PET-OMat-S (machine-learned potential) predicts that Ca₂Fe₂N₃ (space group No. 12) has a formation energy of -0.59 eV per atom.

SevenNet-0 (machine-learned potential) gives IrCu5 (space group Cmmm) a formation energy of 0.09 eV per atom.

r²SCAN gives ScSb2 (space group P4/nmm) a formation energy of -0.59 eV per atom.

PET-OMAD-S (machine-learned potential) predicts that Mg3Hg4STe6 (space group R3m) has a formation energy of -0.46 eV per atom.

RPA@PBEsol predicts that Nb₄CrB₆ (space group No. 65) (remark: doubtful: it includes the strain energy of another functional's geometry) has a formation energy of -0.67 eV per atom.

r2SCAN+D3(BJ) predicts that TaRe₃S₄Te₄ (space group No. 6) has a formation energy of -0.39 eV per atom.

PBEsol gives MnNi₈Cu₂ (space group No. 12) a formation energy of -0.01 eV per atom.

PET-OMat-S (machine-learned potential) gives LaEu₂Al₆Ge₆ (space group No. 162) a formation energy of -0.46 eV per atom.

r²SCAN gives Ba3SiN3 (space group R-3) (remark: doubtful: two programs disagree under PBEsol) a formation energy of -0.94 eV per atom.

r²SCAN predicts that Gd₆Cu₂ZnAg₃ (space group No. 107) has a formation energy of -0.22 eV per atom.

PET-OMat-S (machine-learned potential) predicts that In₃Al₅As₃Sb₅ (space group No. 160) has a formation energy of -0.18 eV per atom.

r2SCAN-L predicts that MnZn (space group No. 123) has a formation energy of -0.05 eV per atom.

r²SCAN predicts that MnCr₂SnO₆ (space group No. 146) has a formation energy of -2.14 eV per atom.

AM05 predicts that La₆Bi₃PSe₂ (space group No. 12) (remark: doubtful: it includes the strain energy of another functional's geometry) has a formation energy of -1.42 eV per atom.

TM gives CoPtNi₄Al₈ (space group No. 10) (remark: doubtful: it includes the strain energy of another functional's geometry) a formation energy of -0.61 eV per atom.

SCAN gives Co₂AgS₄ (space group No. 227) (remark: doubtful: it includes the strain energy of another functional's geometry) a formation energy of -0.47 eV per atom.

LDA gives HfPdNi₂Si₄ (space group No. 6) (remark: doubtful: it includes the strain energy of another functional's geometry) a formation energy of -0.54 eV per atom.

r²SCAN predicts that VPdPt (space group Fddd) has a formation energy of -0.46 eV per atom.

WC gives CsScTe₂ (space group No. 40) (remark: doubtful: it includes the strain energy of another functional's geometry) a formation energy of -1.10 eV per atom.

PBEsol gives TaNbN (space group No. 129) a formation energy of -0.84 eV per atom.

PET-OMat-S (machine-learned potential) gives NaMnBi (space group No. 129) a formation energy of 0.13 eV per atom.

PBEsol predicts that NbWCo₆ (space group No. 164) has a formation energy of -0.19 eV per atom.

r²SCAN gives Ti5NbC2As2 (space group Amm2) a formation energy of -1.01 eV per atom.

HSE06 gives U2Fe3Ge (space group P63/mmc) (remark: doubtful: it includes the strain energy of another functional's geometry) a formation energy of 0.44 eV per atom.

HSE06 gives Li2UF8 (space group I4/mmm) a formation energy of -3.23 eV per atom.

r²SCAN gives ThSnS3 (space group P21/m) a formation energy of -1.52 eV per atom.

r²SCAN gives In₇AlN₈ (space group No. 38) a formation energy of -0.25 eV per atom.

SCAN+rVV10 predicts that Zn₉Te₂SeC₉ (space group No. 189) (remark: doubtful: it includes the strain energy of another functional's geometry) has a formation energy of 0.79 eV per atom.

r²SCAN gives MgWN2 (space group P63/mmc) a formation energy of -1.11 eV per atom.

r²SCAN gives InGa₂AlP₄ (space group No. 82) a formation energy of -0.53 eV per atom.

LDA predicts that Sc₄H₁₁F (space group No. 8) (remark: doubtful: it includes the strain energy of another functional's geometry) has a formation energy of -1.02 eV per atom.

PBEsol gives Pd₄CuGa (space group No. 12) a formation energy of -0.38 eV per atom.